PBEsol+DMFT run on orthorhombic Fe3Ir (space group Pmmn, no. 59), (100) surface plane, t_film = 4.0 Å finished: maximum long-time d-shell magnetic moment in the paramagnetic phase = 2.284 Bohr magnetons, maximum equal-time d-shell moment = 2.649 Bohr magnetons
DFT-PBEsol run on Cs2MgH4 (space group I4/mmm), neutral H vacancy (6-fold site), 63-atom cell finished: total magnetization of the cell = 1 Bohr magnetons, max. atomic spin moment ms = 0.022 Bohr magnetons
MS1 run on tetragonal Ta3W (space group P4/mmm, no. 123), neutral N_i, simulation box of 32 atoms finished: electronic DOS in a window of about ±0.4 eV centered on the Fermi energy = 0.941 states/eV per atom
DFT-r2SCAN run on Sc2Ni6Si, slab cut parallel to the (0001) plane, film thickness ~11 Å, plane indexed on the ordered lattice, Pd replacing the outermost Ni atoms finished: WF = 4.48 eV
DFT-HSE06 run on AgCu8In3 (space group P3m1) finished: electronic DOS in a window of about ±0.4 eV centered on the Fermi energy = 0.243 states/eV per atom
DFT-HSE06 run on Pd3Cu3Au2 (space group Cmmm) (remark: doubtful: it includes the strain energy of another functional's geometry) finished: E_f = -0.18 eV per atom
DFT-PBEsol run on tetragonal FeNi5Ga2 (space group I4/mmm, no. 139), (100) surface plane, t_film = 7.3 Å finished: surface energy σ = 1.98 J/m^2
DFT-r2SCAN run on tetragonal MnIr2Co (space group P4/mmm, no. 123), Cr_Mn, 1-in-8 replacement (remark: doubtful: the cells may be in different spin or electronic states, so their differences needn't come from the stated change) finished: electronic DOS in a window of about ±0.4 eV centered on the Fermi energy = 0.899 states/eV per atom, spin polarization around the Fermi energy = 21.76 %, total magnetization of the cell = 25.66 Bohr magnetons
DFT (LDA) run on monoclinic AgCuO2 (space group P2_1/c, no. 14), (001) surface plane, t_film = 7.2 Å finished: WF = 5.84 eV
DFT-PBEsol run on ZrHfPd2 (space group Cmmm) finished: V/N = 17.9 Å³/atom
r²SCAN+rVV10 run on K7TaAs4 (space group Pmn21), neutral K vacancy (9-fold site), 24-atom cell finished: total magnetization of the cell = 0.993 Bohr magnetons, max. atomic spin moment ms = 0.178 Bohr magnetons
MS1 run on tetragonal CdSn4Te5 (space group I4/m, no. 87), (100) surface plane, t_film = 19.7 Å (remark: doubtful: it includes the strain energy of another functional's geometry) finished: surface energy σ = 0.24 J/m^2
DFT-r2SCAN run on orthorhombic NaRuO2 (space group Pnnm, no. 58) finished: electronic DOS in a window of about ±0.4 eV centered on the Fermi energy = 0.503 states/eV per atom
PET-OMat-S (machine-learned potential) run on SrAgIn2Sn (space group I4mm), (100) surface, 4.6 Å film finished: surface energy σ = 0.55 J/m^2
MS1 run on CsCl-type NiAl finished: electronic DOS in a window of about ±0.4 eV centered on the Fermi energy = 0.439 states/eV per atom
DFT-r2SCAN run on monoclinic Ti2Nb2CN3 (space group C2/m, no. 12), (010) surface plane, t_film = 6.1 Å finished: WF = 3.41 eV
DFT-PBEsol run on tetragonal Ti2NiPd5 (space group I4/mmm, no. 139) finished: E_f = -0.62 eV per atom
DFT-HSE06 run on orthorhombic ordered Ba0.5Sr0.5O (space group Cmmm, no. 65) (remark: doubtful: two programs disagree under PBEsol) finished: V/N = 24.9 Å³/atom
DFT-PBEsol run on tetragonal V2MoAu (space group P4/mmm, no. 123), Zn_Au, 1-in-8 replacement finished: electronic DOS in a window of about ±0.4 eV centered on the Fermi energy = 1.040 states/eV per atom
optPBE-vdW run on monoclinic Pb2Ti3O8 (space group C2/m, no. 12) (remark: doubtful: it includes the strain energy of another functional's geometry) finished: E_f = -2.69 eV per atom
DFT-HSE06 run on tetragonal RbMnP (space group P4/nmm, no. 129), (100) surface plane, t_film = 13.4 Å finished: magnetic moment per atom = 1.22 μB/atom
DFT-r2SCAN run on monoclinic CsSnF2Br (space group Cm, no. 8), (010) surface plane, t_film = 3.6 Å finished: calculated E_gap = 3.58 eV
r²SCAN+D4 run on monoclinic Sr4BiBr5 (space group C2/m, no. 12), (100) surface plane, t_film = 9.2 Å finished: calculated E_gap = 1.78 eV
r²SCAN+rVV10 run on ordered WSe0.5Te1.5, 2D form (remark: doubtful) finished: EA = 3.61 eV